| Formula | System | Functional | Remark | Defect-induced shift in the Al 2p binding energy of the same atom [eV] |
|---|---|---|---|---|
| amorphous Al2O3 between TiN(001) electrodes | Al atom (bonded to 1 N at 1.81 Å and 3 O at 1.81 to 1.84 Å; bonded to the added N; 3.6 Å into the amorphous Al2O3 from the electrode's outer plane) at N on O's site (2.1 Å into the amorphous Al2O3 from the electrode's outer plane) in a stack | r²SCAN ΔSCF | atoms' shifts narrowly missed their lab check; one small model of the interface; the stack has a lower, rebuilt form; the frozen core made Al's shifts 12% off in test molecules | -1.05 |